When a mercury-on-indium substitution (Hg_In) in tetragonal sodium silver indium telluride (NaAgIn2Te4) (#121) (1 out of 8) is calculated with DFT-HSE06 (remark: doubtful: it includes the strain energy of another functional's geometry), the substitution energy is 1.48 eV. We ran DFT-PBEsol on rhombohedral cadmium mercury zinc sulfide (Cd3HgZnS5) (#160) and found that its elastic Debye temperature is 218.9 K. We ran DFT-PBEsol on monoclinic Cd2Zn4STe2Se3 (#8) and found that its volume is 25.5 Å³/atom. When monoclinic sodium mercury fluoride (Na2HgF4) (#12) is calculated with SevenNet-0 (machine-learned potential), the shear modulus (Hill average) is 11.12 GPa, the Young's modulus (Hill average) is 30.50 GPa, the Poisson's ratio (Hill average) is 0.371, the longitudinal speed of sound in a polycrystal is 3.335 km/s, the transverse speed of sound in a polycrystal is 1.510 km/s and the elastic Debye temperature is 202.5 K. We ran mTASK on monoclinic calcium palladium arsenide (Ca3Pd2As4) (#12) (remark: doubtful) and found that its density of states within about 0.4 eV of the Fermi level is 0.296 states/eV per atom. We ran DFT-r2SCAN on a tin-on-rhodium substitution (Sn_Rh) in cubic Nb-Rh compound Nb3Rh (#223) (1 out of 8) and found that its density of states within about 0.4 eV of the Fermi level is 0.852 states/eV per atom. We ran DFT-HSE06 on a (110) film of BaInTaO5 (about 11 Å thick (on the ordered crystal's own axes), with Pb for the outermost Ba) and found that its calculated band gap is 4.20 eV. We ran DFT-PBEsol on tetragonal Mg-La-Cu compound MgLa2Cu2(101) (#127) (thickness t = 7.0 Å) and found that its calculated band gap is 0.00 eV. We ran SCAN on a zinc-on-aluminum substitution (Zn_Al) in fluorite-type AuAl2 (1 out of 16) (remark: doubtful: it includes the strain energy of another functional's geometry) and found that its substitution energy is 0.74 eV. When a neutral platinum monovacancy (V_Pt) in tetragonal Ta-Ru-Pt compound TaRu2Pt (#123) (supercell of 32 atoms) is calculated with DFT-r2SCAN, the density of states within about 0.4 eV of the Fermi level is 0.756 states/eV per atom. We ran DFT-PBEsol on a neutral oxygen monovacancy (V_O) (3-fold site) in monoclinic Ca2MnSbO6 (#12) (supercell of 40 atoms) (remark: not the ground state) and found that its net spin moment of the cell is 16 μB and its largest spin moment on one atom is 3.285 μB. We ran DFT-r2SCAN on a neutral antimony-on-cadmium antisite (Sb_Cd) in trigonal cesium potassium cadmium antimonide (CsKCd2Sb2) (#164) (relative to the pure elements, supercell of 24 atoms) and found that its defect formation energy is 1.06 eV.